Computed values

With LDA, we obtain for monoclinic cesium copper hafnium selenide (Cs2Cu2HfSe4) (C2, #5) (remark: doubtful: it includes the strain energy of another functional's geometry) a relative energy vs. the C222 ordering with 100% heteroatomic pairs of 149.7 meV/atom.
Calculations on triclinic rubidium lithium zirconium sulfide (Rb2Li2ZrS4) (P1, #1) with r2SCAN (remark: doubtful: it includes the strain energy of another functional's geometry) yield a relative energy vs. the C222 ordering with 100% heteroatomic pairs of 110.1 meV/atom.
Calculations on triclinic cesium copper zirconium telluride (Cs2Cu2ZrTe4) (P1, #1) with SG4 (remark: doubtful: it includes the strain energy of another functional's geometry) yield a relative energy vs. the C222 ordering with 100% heteroatomic pairs of 117.4 meV/atom.
With r2SCAN, we obtain for K2Au2ZrTe4 (C2) (remark: doubtful: this method may have relaxed the cell to another structure than the given one) a relative energy vs. the C222 ordering with 100% heteroatomic pairs of 94.14 meV/atom.
With OFR2, we obtain for triclinic potassium silver titanium sulfide (K2Ag2TiS4) (P1, #1) (remark: doubtful: it includes the strain energy of another functional's geometry) a relative energy vs. the C222 ordering with 100% heteroatomic pairs of 103.8 meV/atom.